{"formula": "monoclinic Au2Zn2Al", "sg": "P2/c, no. 13", "xc": "BEEF-vdW", "N(E) within ~0.4 eV of E_F [states/eV per atom]": 0.294}
{"formula": "TaMo3Ge4Si4", "sg": "Pm", "case": "Ga substituting for Si (next to 3 Ge, 3 Mo, 2 Si and 1 Ta), 25% Ga", "xc": "OFR2", "N(E) within ~0.4 eV of E_F [states/eV per atom]": 0.399}
{"formula": "trigonal Pt3NiAl5", "sg": "P3m1, no. 156", "xc": "r²SCAN", "N(E) within ~0.4 eV of E_F [states/eV per atom]": 0.505}
{"formula": "CoCuO3", "sg": "R-3", "xc": "LDA+U", "N(E) within ~0.4 eV of E_F [states/eV per atom]": 0.766}
{"formula": "infinite-layer SrCuO2", "sg": "P4/mmm", "case": "Si substituting for Cu, 25% Si", "xc": "GGA-PBEsol", "N(E) within ~0.4 eV of E_F [states/eV per atom]": 0.494}
{"formula": "orthorhombic RhNiCu2Al4", "sg": "Amm2, no. 38", "case": "neutral Rh vacancy, 32-atom cell", "xc": "LDA", "N(E) within ~0.4 eV of E_F [states/eV per atom]": 0.292}
{"formula": "cubic CrNi3S4", "sg": "P-43m, no. 215", "xc": "r²SCAN", "N(E) within ~0.4 eV of E_F [states/eV per atom]": 0.584, "spin polarization near the Fermi level [%]": -43.76, "largest local spin magnetic moment μ_spin [μ_B]": 0.537}
{"formula": "orthorhombic MoP2", "sg": "Cmc21, no. 36", "case": "Ag-on-Mo substitution, 1 in 12", "xc": "OFR2", "N(E) within ~0.4 eV of E_F [states/eV per atom]": 0.237}
{"formula": "Sr2FePbO6", "sg": "P21/c", "case": "neutral Fe-on-Pb antisite, 40-atom cell", "xc": "r2SCAN+rVV10", "remark": "not the ground state", "N(E) within ~0.4 eV of E_F [states/eV per atom]": 0.082, "spin polarization near the Fermi level [%]": 66.46, "total magnetic moment per cell [μ_B]": 20, "largest local spin magnetic moment μ_spin [μ_B]": 3.529}
{"formula": "orthorhombic AgRh3Pt5", "sg": "Fmm2, no. 42", "xc": "MS-B86bl", "N(E) within ~0.4 eV of E_F [states/eV per atom]": 1.540}
{"formula": "L21 NbRu2Al", "xc": "TM", "N(E) within ~0.4 eV of E_F [states/eV per atom]": 0.105}
{"formula": "rhombohedral SrPtCuZn", "sg": "R3m, no. 160", "xc": "HISS", "remark": "doubtful", "N(E) within ~0.4 eV of E_F [states/eV per atom]": 0.295}